First-principles data

PtSi on Si(001), with segregated In / r2SCAN meta-GGA / interface energy per unit area 0.858 J/m2
Si(111) contacted by Al / r2SCAN meta-GGA / interface energy per unit area 0.899 J/m2
SiGe(100) contacted by Mo / r2SCAN meta-GGA / interface energy per unit area 1.03 J/m2
AlGaSb2(110) contacted by Hf / r2SCAN meta-GGA / interface energy per unit area 0.202 J/m2
Si(111) contacted by Sc5Si3 / r2SCAN meta-GGA / interface energy per unit area 0.643 J/m2
Mo3Si on ZnSe(110) / r2SCAN meta-GGA / interface energy per unit area 1.88 J/m2
Cd on AlAs(001) / r2SCAN meta-GGA / interface energy per unit area 0.650 J/m2
Ga2AsP(001) contacted by Ni2Si / r2SCAN meta-GGA / interface energy per unit area 1.46 J/m2
CdTe(110) contacted by TiSi2 / r2SCAN meta-GGA / interface energy per unit area 1.10 J/m2
CdSe(10-10) contacted by YSi / r2SCAN meta-GGA / interface energy per unit area -1.75 J/m2
Ge(110) contacted by LuSi / r2SCAN meta-GGA / interface energy per unit area 0.313 J/m2
InAlAs2(001) contacted by Au / r2SCAN meta-GGA / interface energy per unit area 0.419 J/m2
Ge(110) contacted by Nb3Ge / r2SCAN meta-GGA / interface energy per unit area 0.671 J/m2
NiGa on InGaP2(001) / r2SCAN meta-GGA / interface energy per unit area 0.434 J/m2
AlSb(001) contacted by Sm / r2SCAN meta-GGA / interface energy per unit area -2.56 J/m2
Ta on BeTe(110) / r2SCAN meta-GGA / interface energy per unit area 0.611 J/m2
InP(100) contacted by Tm / r2SCAN meta-GGA / interface energy per unit area -3.29 J/m2
InAlP2(110) contacted by IrO2 / r2SCAN meta-GGA / interface energy per unit area -4.42 J/m2
Si(110) contacted by V3Si / r2SCAN meta-GGA / interface energy per unit area 0.809 J/m2
Si(110) contacted by CoSi2 / r2SCAN meta-GGA / interface energy per unit area 1.08 J/m2
InAlAs2(001) contacted by CoSi2 / r2SCAN meta-GGA / interface energy per unit area 1.99 J/m2
Rh on Ge(001) / r2SCAN meta-GGA / interface energy per unit area -1.29 J/m2
InAlP2(110) contacted by Cr / r2SCAN meta-GGA / interface energy per unit area 1.44 J/m2
BeTe(001) contacted by PtGa2 / r2SCAN meta-GGA / interface energy per unit area 0.740 J/m2
GaAs(110) contacted by Ir / r2SCAN meta-GGA / interface energy per unit area 1.02 J/m2
InAlP2(110) contacted by Dy / r2SCAN meta-GGA / interface energy per unit area -3.82 J/m2
Ge(100) contacted by Sr5Si3 / r2SCAN meta-GGA / interface energy per unit area -0.417 J/m2
Ca on GaP(001) / r2SCAN meta-GGA / interface energy per unit area -2.74 J/m2
Si(110) contacted by VGe2 / r2SCAN meta-GGA / interface energy per unit area 0.806 J/m2
Si(111) contacted by Li / r2SCAN meta-GGA / interface energy per unit area -0.518 J/m2
YSb on CdTe(110) / r2SCAN meta-GGA / interface energy per unit area -0.480 J/m2
InGaP2(110) contacted by ZrC / r2SCAN meta-GGA / interface energy per unit area 0.498 J/m2